Computed values

compound; space group; functional; remark; top zone-centre optical mode [1/cm]
W3Mo5; C2/m; PET-OMAD-S (machine-learned potential); without LO-TO splitting; 247